Calculated properties

formula  space group  system  method  result
Fe3Pd4Cu  P4/mmm, tetragonal  -  DFT-r2SCAN  magnetisation μ0M 1.15 T; spin polarization ratio at the Fermi level -58 %
CrSn2O5  P-1  119Sn Mössbauer spectrum  DFT-r2SCAN  site-averaged isomer shift δIS (CaSnO3 or SnO2 reference) 0.45 mm/s
Sc3NiAl3Sn2  P-62m, hexagonal  -  DFT-r2SCAN  nearest-neighbour Ni–Al distance 2.55 Å; nearest-neighbour Sc–Ni distance 2.67 Å; nearest-neighbour Al–Sn distance 2.80 Å
Ti2Ni2Ga  P42/mnm  -  DFT-r2SCAN  N(EF) 0.68 per eV per atom
Ti2NbZnN  P4/mmm  -  DFT-r2SCAN  N_3d(EF) of Ti in states/(eV·Ti atom) 0.48; N_4d(EF) of Nb in states/(eV·Nb atom) 0.32; N_3d(EF) of Zn in states/(eV·Zn atom) 0.006; N_2p(EF) of N in states/(eV·N atom) 0.041
S  Cc, monoclinic  -  r2SCAN+rVV10  conduction-band effective mass 18° off the bc-plane normal 0.77 m₀; electron effective mass at 18° from the c axis 1.4 m₀; me* along b 14 m₀
CsUVBr6  P312, trigonal  -  r2SCAN+U+rVV10  local magnetic moment on U 2.77 μB; local magnetic moment on V 2.60 μB
C2H9B3Cl2N4  P-1, triclinic  -  r2SCAN+rVV10  nearest-neighbour H–N distance 1.01 Å; nearest-neighbour C–H distance 1.09 Å; nearest-neighbour B–N distance 1.40 Å; nearest-neighbour B–Cl distance 1.79 Å